Computed values

At the r²SCAN ΔSCF on r²SCAN+rVV10 geometries level, an O atom (in C3H11AlNO3; bonded to H and O; accepting an H bond from O) of the adsorbed product of the step O-AlH2(NMe3)* + O3 → O-AlH(NMe3)(OOOH)* (earlier: AlH3(NMe3) binds at O-H and loses H as H2) on SiO₂(101) (α-cristobalite, single SiOH: 4.9 nm⁻²) (coverage 0.61 per nm²) (remark: its lab check passed, but had no case like this; the product may have lower forms) shows an initial-state part of the O 1s shift (relative to the substrate's own line) of 2.53 eV.